DFT-HSE06 run on tetragonal Fe₂Ga in #140 finished: computed band gap = 0.00 eV